AlCuScLi in No. 216, same cell size and shape as LiScAuAl / HSE12s (remark: without LO-TO splitting) / highest-frequency Γ mode without LO–TO splitting: 391 cm-1
LaPdAs2 in R-3m / r²SCAN (remark: doubtful: it relaxed to a cell whose proportions differ from the given one's by over 8%; without LO-TO splitting) / highest-frequency Γ mode without LO–TO splitting: 174 cm-1
In3ZnAsTe4 in No. 1 / HISS (remark: without LO-TO splitting) / highest-frequency Γ mode without LO–TO splitting: 227 cm-1
Au5Ti in No. 65, at p = 20 GPa / CHGNet 0.3.0 (machine-learned potential) (remark: without LO-TO splitting) / highest-frequency Γ mode without LO–TO splitting: 186 cm-1
In4NPAs2 in No. 38 / GGA-PBEsol (remark: without LO-TO splitting) / highest-frequency Γ mode without LO–TO splitting: 435 cm-1
SrS3 (strontium trisulfide) in No. 41 / PET-OMat-S+D3(BJ) (machine-learned potential) (remark: without LO-TO splitting) / highest-frequency Γ mode without LO–TO splitting: 465 cm-1
Al3CoTa2 in No. 166 / GGA-PBEsol (remark: without LO-TO splitting) / highest-frequency Γ mode without LO–TO splitting: 552 cm-1
MgZnTe2 in P-4m2, -2.25% biaxial strain in the (001) plane, other dimensions held / r²SCAN (remark: without LO-TO splitting) / highest-frequency Γ mode without LO–TO splitting: 319 cm-1